Q: What does GGA-PBE give for trigonal MoNbCSi [P3m1] (at the lattice parameters of WMoCSi)?
A: The density of states within about 0.2 eV of the Fermi level is 0.705 states/eV per atom and the mean Fermi velocity is 2.705 10⁵ m/s.